DFT results

[harmonic transition-state theory on rev-vdW-DF2] reaction Ni(Me-amd)2* → Ni(Me-amd)* + Me-amd* on Al/Ni-terminated NiAl(110), Me-amd: N,N'-dimethylacetamidinate (remark: this method missed its lab check on barriers; the saddle has no imaginary mode on a rigid slab): log10 of the forward rate constant in s⁻¹ (200 °C) = 8.2, log10 of the forward rate constant in s⁻¹ (300 °C) = 9.0, log10 of the forward rate constant in s⁻¹ (400 °C) = 9.5, log10 of the backward rate constant in s⁻¹ (300 °C, per site at unit coverages) = 8.0, log10 of the reaction probability per collision from the gas (300 °C) = 0.0
[harmonic transition-state theory on r2SCAN+rVV10//rev-vdW-DF2] the reaction SiN(C(CH3)(NCH3))(CH3)* → Me-amd* + Si* on Rh(111), Me-amd: N,N'-dimethylacetamidinate (remark: the same calculation in rev-vdW-DF2 missed its lab check on barriers; the slab's lower magnetic state isn't used): log10 of the forward rate constant in s⁻¹ (200 °C) = 8.3, log10 of the forward rate constant in s⁻¹ (300 °C) = 9.1, log10 of the forward rate constant in s⁻¹ (400 °C) = 9.6, log10 of the backward rate constant in s⁻¹ (300 °C, per site at unit coverages) = 8.2
[harmonic transition-state theory on rev-vdW-DF2] elementary step *CNH → *CN + *H on tetragonal-phase MoSi2(110) with mixed Mo/Si termination (remark: this method missed its lab check on barriers): log10 of the forward rate constant in s⁻¹ (200 °C) = 2.5, log10 of the forward rate constant in s⁻¹ (300 °C) = 4.5, log10 of the forward rate constant in s⁻¹ (400 °C) = 5.9, log10 of the backward rate constant in s⁻¹ (300 °C, per site at unit coverages) = 5.1
[harmonic transition-state theory on rev-vdW-DF2] CH3O* → CH3* + O* on Ru(0001) (remark: this method missed its lab check on barriers): log10 of the forward rate constant in s⁻¹ (200 °C) = 0.4, log10 of the forward rate constant in s⁻¹ (300 °C) = 2.6, log10 of the forward rate constant in s⁻¹ (400 °C) = 4.2, log10 of the backward rate constant in s⁻¹ (300 °C, per site at unit coverages) = -6.7
[harmonic transition-state theory on rev-vdW-DF2] elementary step CHCHCCHCH* + * → CHCHCCH* + CH* on Mo(110) (remark: this method missed its lab check on barriers): log10 of the forward rate constant in s⁻¹ (200 °C) = 7.8, log10 of the forward rate constant in s⁻¹ (300 °C) = 8.7, log10 of the forward rate constant in s⁻¹ (400 °C) = 9.4, log10 of the backward rate constant in s⁻¹ (300 °C, per site at unit coverages) = 1.8
[harmonic transition-state theory on optB88-vdW//rev-vdW-DF2] SiCl3* → SiCl2* + Cl* on Cu(111) (remark: the same calculation in rev-vdW-DF2 missed its lab check on barriers): log10 of the forward rate constant in s⁻¹ (200 °C) = 10.0, log10 of the forward rate constant in s⁻¹ (300 °C) = 10.5, log10 of the forward rate constant in s⁻¹ (400 °C) = 10.9, log10 of the backward rate constant in s⁻¹ (300 °C, per site at unit coverages) = 10.3
[harmonic transition-state theory on rev-vdW-DF2] HF* → F* + H* on Co/Si-terminated CoSi(100) (remark: this method missed its lab check on barriers): log10 of the forward rate constant in s⁻¹ (200 °C) = 8.3, log10 of the forward rate constant in s⁻¹ (300 °C) = 8.8, log10 of the forward rate constant in s⁻¹ (400 °C) = 9.3, log10 of the backward rate constant in s⁻¹ (300 °C, per site at unit coverages) = 0.1, log10 of the reaction probability per collision from the gas (300 °C) = -3.1
[harmonic transition-state theory on RPBE//rev-vdW-DF2] TiHI3* → TiI3* + H* step on the Al-terminated γ-TiAl(110) slab: log10 of the forward rate constant in s⁻¹ (200 °C) = 10.3, log10 of the forward rate constant in s⁻¹ (300 °C) = 10.8, log10 of the forward rate constant in s⁻¹ (400 °C) = 11.1, log10 of the backward rate constant in s⁻¹ (300 °C, per site at unit coverages) = 10.0
[harmonic transition-state theory on r2SCAN+rVV10//rev-vdW-DF2] reaction TiCp(NH)Cl* → TiCpNCl* + H* on N/Ti-terminated TiN(100) (remark: the same calculation in rev-vdW-DF2 missed its lab check on barriers): log10 of the forward rate constant in s⁻¹ (200 °C) = -2.1, log10 of the forward rate constant in s⁻¹ (300 °C) = 0.5, log10 of the forward rate constant in s⁻¹ (400 °C) = 2.3, log10 of the backward rate constant in s⁻¹ (300 °C, per site at unit coverages) = 6.7
[harmonic transition-state theory on r2SCAN+rVV10//rev-vdW-DF2] reaction Ir(cod)(Cp)* → Ir(cod)* + (Cp)* on Ir(211), cod: 1,5-cyclooctadiene (remark: the same calculation in rev-vdW-DF2 missed its lab check on barriers; the path may rise further; only an estimate, as no saddle converged): log10 of the forward rate constant in s⁻¹ (200 °C) = 6.3, log10 of the forward rate constant in s⁻¹ (300 °C) = 7.3, log10 of the forward rate constant in s⁻¹ (400 °C) = 8.1, log10 of the backward rate constant in s⁻¹ (300 °C, per site at unit coverages) = -28.2, log10 of the reaction probability per collision from the gas (300 °C) = 0.0
[harmonic transition-state theory on r2SCAN+rVV10//rev-vdW-DF2] MoO(NH2)(OH)* + H* → MoO(NH2)* + H2O* on the Mo/N-terminated β-Mo2N(001) surface (remark: the same calculation in rev-vdW-DF2 missed its lab check on barriers; the saddle is only one stage's, and another may be higher; a much lower path may exist; DFT didn't follow the whole path): log10 of the forward rate constant in s⁻¹ (200 °C, per site at unit coverages) = -7.2, log10 of the forward rate constant in s⁻¹ (300 °C, per site at unit coverages) = -3.7, log10 of the forward rate constant in s⁻¹ (400 °C, per site at unit coverages) = -1.3, log10 of the backward rate constant in s⁻¹ (300 °C, per site at unit coverages) = 3.2
[harmonic transition-state theory on optB88-vdW//rev-vdW-DF2] SiH3Br_ads → SiH2Br_ads + H_ads on silicon-terminated TiSi2(111) with the C54 structure (remark: the same calculation in rev-vdW-DF2 missed its lab check on barriers; a pose with a barely broken bond is lower; the saddle is mainly another motion than the bond's breaking): log10 of the forward rate constant in s⁻¹ (200 °C) = 8.9, log10 of the forward rate constant in s⁻¹ (300 °C) = 9.2, log10 of the forward rate constant in s⁻¹ (400 °C) = 9.4
[harmonic transition-state theory on r2SCAN+rVV10//rev-vdW-DF2] the reaction OH* → H* + O* on Al-terminated RuAl(100) (remark: the same calculation in rev-vdW-DF2 missed its lab check on barriers): log10 of the forward rate constant in s⁻¹ (200 °C) = 3.5, log10 of the forward rate constant in s⁻¹ (300 °C) = 5.1, log10 of the forward rate constant in s⁻¹ (400 °C) = 6.2, log10 of the backward rate constant in s⁻¹ (300 °C, per site at unit coverages) = 6.6
[harmonic transition-state theory on optB88-vdW//rev-vdW-DF2] the reaction Ta(NH)I4* + H* → Ta(NH)I3* + HI* on N-terminated ε-TaN(10-11) (remark: the same calculation in rev-vdW-DF2 missed its lab check on barriers; a much lower path may exist; a reactant or product has no intact minimum): log10 of the forward rate constant in s⁻¹ (200 °C, per site at unit coverages) = -16.8, log10 of the forward rate constant in s⁻¹ (300 °C, per site at unit coverages) = -11.5, log10 of the forward rate constant in s⁻¹ (400 °C, per site at unit coverages) = -7.7
[harmonic transition-state theory on optB88-vdW//rev-vdW-DF2] surface reaction SiH2CH2CHCH2* → SiHCH2CHCH2* + H* on the Si-terminated MnP-type RhSi(011) surface (axes b < a < c) (remark: the same calculation in rev-vdW-DF2 missed its lab check on barriers; no saddle was found on the path): log10 of the forward rate constant in s⁻¹ (200 °C) = 9.2, log10 of the forward rate constant in s⁻¹ (300 °C) = 10.1, log10 of the forward rate constant in s⁻¹ (400 °C) = 10.7, log10 of the backward rate constant in s⁻¹ (300 °C, per site at unit coverages) = 7.7
[harmonic transition-state theory on r2SCAN+rVV10//rev-vdW-DF2] SiHOC(CH3)(CHC(CH3)(O))(a) → SiOC(CH3)(CHC(CH3)(O))(a) + H(a) on cobalt(0001) (remark: the same calculation in rev-vdW-DF2 missed its lab check on barriers): log10 of the forward rate constant in s⁻¹ (200 °C) = 5.2, log10 of the forward rate constant in s⁻¹ (300 °C) = 6.6, log10 of the forward rate constant in s⁻¹ (400 °C) = 7.6, log10 of the backward rate constant in s⁻¹ (300 °C, per site at unit coverages) = 7.6
[harmonic transition-state theory on rev-vdW-DF2] reaction Sc(Me-amd)* → Sc* + Me-amd* on Sc/Si-terminated ScSi(010) (axes c < a < b), Me-amd: N,N'-dimethylacetamidinate (remark: this method missed its lab check on barriers; the program warned about an electronic state): log10 of the forward rate constant in s⁻¹ (200 °C) = -2.2, log10 of the forward rate constant in s⁻¹ (300 °C) = 0.5, log10 of the forward rate constant in s⁻¹ (400 °C) = 2.3, log10 of the backward rate constant in s⁻¹ (300 °C, per site at unit coverages) = 8.5
[harmonic transition-state theory on RPBE//rev-vdW-DF2] elementary step CH3CHCH* + * → CH2CHCH* + H* on NiSi2(111) with Si termination: log10 of the forward rate constant in s⁻¹ (200 °C) = -1.3, log10 of the forward rate constant in s⁻¹ (300 °C) = 1.0, log10 of the forward rate constant in s⁻¹ (400 °C) = 2.6, log10 of the backward rate constant in s⁻¹ (300 °C, per site at unit coverages) = 4.2
[harmonic transition-state theory on RPBE//rev-vdW-DF2] elementary step Si2H6* → 2SiH3* on NiSi(111) (Ni/Si-terminated) (remark: the reactant is unbound in this method, so this means little): log10 of the forward rate constant in s⁻¹ (200 °C) = 6.6, log10 of the forward rate constant in s⁻¹ (300 °C) = 7.7, log10 of the forward rate constant in s⁻¹ (400 °C) = 8.4
[harmonic transition-state theory on r2SCAN+rVV10//rev-vdW-DF2] Al(CH2CHCH2)Cl(a) → Al(CH2CHCH2)(a) + Cl(a) on RhAl(110)-Al/Rh (remark: the same calculation in rev-vdW-DF2 missed its lab check on barriers): log10 of the forward rate constant in s⁻¹ (200 °C) = 7.1, log10 of the forward rate constant in s⁻¹ (300 °C) = 8.2, log10 of the forward rate constant in s⁻¹ (400 °C) = 9.0, log10 of the backward rate constant in s⁻¹ (300 °C, per site at unit coverages) = 11.5
[harmonic transition-state theory on rev-vdW-DF2] CH3NH2* dissociation to CH3NH* + H* over the Ru/Si-terminated CsCl-type RuSi(110) slab (remark: this method missed its lab check on barriers): log10 of the forward rate constant in s⁻¹ (200 °C) = 1.4, log10 of the forward rate constant in s⁻¹ (300 °C) = 3.4, log10 of the forward rate constant in s⁻¹ (400 °C) = 4.9, log10 of the backward rate constant in s⁻¹ (300 °C, per site at unit coverages) = 6.3, log10 of the reaction probability per collision from the gas (300 °C) = -3.8
[harmonic transition-state theory on optB88-vdW//rev-vdW-DF2] C–H bond cleavage of C5H6* to C5H5* and H* over Si-terminated Mo3Si(110) (remark: the same calculation in rev-vdW-DF2 missed its lab check on barriers): log10 of the forward rate constant in s⁻¹ (200 °C) = 7.2, log10 of the forward rate constant in s⁻¹ (300 °C) = 8.4, log10 of the forward rate constant in s⁻¹ (400 °C) = 9.2, log10 of the backward rate constant in s⁻¹ (300 °C, per site at unit coverages) = 9.8, log10 of the reaction probability per collision from the gas (300 °C) = -0.1
[harmonic transition-state theory on rev-vdW-DF2] decomposition of adsorbed CH2CC to adsorbed CH2C and adsorbed atomic carbon on Al-terminated Al3Ti(110) (remark: this method missed its lab check on barriers; the saddle has no imaginary mode on a rigid slab): log10 of the forward rate constant in s⁻¹ (200 °C) = 1.7, log10 of the forward rate constant in s⁻¹ (300 °C) = 3.6, log10 of the forward rate constant in s⁻¹ (400 °C) = 4.9, log10 of the backward rate constant in s⁻¹ (300 °C, per site at unit coverages) = 7.9
[harmonic transition-state theory on r2SCAN+rVV10//rev-vdW-DF2] SiH3N(CH3)2(ads) → N(CH3)2(ads) + SiH3(ads) on NbSi2(10-12) with Si termination (remark: the same calculation in rev-vdW-DF2 missed its lab check on barriers; the saddle has no imaginary mode on a rigid slab; it probably has a faster way to split): log10 of the forward rate constant in s⁻¹ (200 °C) = 9.4, log10 of the forward rate constant in s⁻¹ (300 °C) = 10.0, log10 of the forward rate constant in s⁻¹ (400 °C) = 10.5, log10 of the backward rate constant in s⁻¹ (300 °C, per site at unit coverages) = 7.1, log10 of the reaction probability per collision from the gas (300 °C) = 0.0
[harmonic transition-state theory on rev-vdW-DF2] the reaction CH3CH(CH3)NCH(O)CHNCH(CH3)CH3* → CH3CH(CH3)NCHCHO* + CH3CH(CH3)N* on Ni(111) (remark: this method missed its lab check on barriers): log10 of the forward rate constant in s⁻¹ (200 °C) = 8.3, log10 of the forward rate constant in s⁻¹ (300 °C) = 9.2, log10 of the forward rate constant in s⁻¹ (400 °C) = 9.9, log10 of the backward rate constant in s⁻¹ (300 °C, per site at unit coverages) = -2.7
[harmonic transition-state theory on optB88-vdW//rev-vdW-DF2] hydrogen transfer from adsorbed CHC to the Si-terminated TiSi(210) surface (b < c < a setting) to form adsorbed C2 (remark: the same calculation in rev-vdW-DF2 missed its lab check on barriers): log10 of the forward rate constant in s⁻¹ (200 °C) = 1.8, log10 of the forward rate constant in s⁻¹ (300 °C) = 3.8, log10 of the forward rate constant in s⁻¹ (400 °C) = 5.2, log10 of the backward rate constant in s⁻¹ (300 °C, per site at unit coverages) = 7.2
[harmonic transition-state theory on optB88-vdW//rev-vdW-DF2] the reaction ScI3* + Al* → ScI2* + AlI* on Al/Sc-terminated Al3Sc(111) (remark: the same calculation in rev-vdW-DF2 missed its lab check on barriers): log10 of the forward rate constant in s⁻¹ (200 °C, per site at unit coverages) = 2.2, log10 of the forward rate constant in s⁻¹ (300 °C, per site at unit coverages) = 4.0, log10 of the forward rate constant in s⁻¹ (400 °C, per site at unit coverages) = 5.2, log10 of the backward rate constant in s⁻¹ (300 °C, per site at unit coverages) = 12.1
[harmonic transition-state theory on rev-vdW-DF2] SiH2Br2* → SiHBr2* + H* on the Si-terminated tetragonal WSi2(112) surface (remark: this method missed its lab check on barriers): log10 of the forward rate constant in s⁻¹ (200 °C) = 6.9, log10 of the forward rate constant in s⁻¹ (300 °C) = 7.8, log10 of the forward rate constant in s⁻¹ (400 °C) = 8.5, log10 of the backward rate constant in s⁻¹ (300 °C, per site at unit coverages) = -3.1, log10 of the reaction probability per collision from the gas (300 °C) = -4.8
[harmonic transition-state theory on RPBE//rev-vdW-DF2] elementary step Co(CH2CHCH2)* + H* → Co* + CH3CHCH2* on CoSi2(111) with Si termination (remark: the saddle is only one stage's, and another may be higher; DFT didn't follow the whole path): log10 of the forward rate constant in s⁻¹ (200 °C, per site at unit coverages) = -2.6, log10 of the forward rate constant in s⁻¹ (300 °C, per site at unit coverages) = 0.0, log10 of the forward rate constant in s⁻¹ (400 °C, per site at unit coverages) = 1.8, log10 of the backward rate constant in s⁻¹ (300 °C, per site at unit coverages) = 7.0
[harmonic transition-state theory on optB88-vdW//rev-vdW-DF2] the reaction Al(N(CH3)2)3Cl* → Al(N(CH3)2)2Cl* + N(CH3)2* on Al-terminated Al3Ta(110) (remark: the same calculation in rev-vdW-DF2 missed its lab check on barriers; the barrier may be too low, as DFT didn't follow the whole path): log10 of the forward rate constant in s⁻¹ (200 °C) = 9.8, log10 of the forward rate constant in s⁻¹ (300 °C) = 10.3, log10 of the forward rate constant in s⁻¹ (400 °C) = 10.7, log10 of the backward rate constant in s⁻¹ (300 °C, per site at unit coverages) = 1.5